DFT results

When RbTe [No. 189] is calculated with SevenNet-0+D3(BJ) (machine-learned potential) (remark: doubtful: it relaxed to a cell whose proportions differ from the given one's by over 8%), the formation enthalpy is -0.87 eV atom⁻¹.
When RbK3In4Sb4H4 [No. 160] is calculated with PBEsol, the formation enthalpy is -0.27 eV atom⁻¹.
When Mg4CuIn [C2/c] is calculated with r2SCAN+SOC (remark: doubtful: it includes the strain energy of another functional's geometry), the formation enthalpy is -0.09 eV atom⁻¹.
When a sheet of InSbTe2 [P21/m] (1 layer) is calculated with r2SCAN+rVV10, the formation enthalpy is -0.10 eV atom⁻¹.
We ran r2SCAN on La5Cu4Zn [No. 123] and found that its formation enthalpy is -0.16 eV atom⁻¹.
When Co3PtNi3 [No. 176] is calculated with r2SCAN, the formation enthalpy is -0.04 eV atom⁻¹.
When InGa3AlP3As2 [No. 21] is calculated with PET-OMAD-S (machine-learned potential), the formation enthalpy is -0.34 eV atom⁻¹.
When Ti4CuBi2 [No. 140] is calculated with optPBE-vdW (remark: doubtful: it includes the strain energy of another functional's geometry), the formation enthalpy is -0.14 eV atom⁻¹.
We ran r2SCAN on HgZn2S2Se [No. 160] and found that its formation enthalpy is -0.66 eV atom⁻¹.
When Ca5Ag [No. 123] is calculated with r2SCAN+SOC (remark: doubtful: it includes the strain energy of another functional's geometry), the formation enthalpy is -0.09 eV atom⁻¹.
When EuZnCuGa2 [I212121] is calculated with PET-OMat-S (machine-learned potential), the formation enthalpy is -0.38 eV atom⁻¹.
We ran PBEsol on Ca2PtAl3 [R-3m] and found that its formation enthalpy is -0.63 eV atom⁻¹.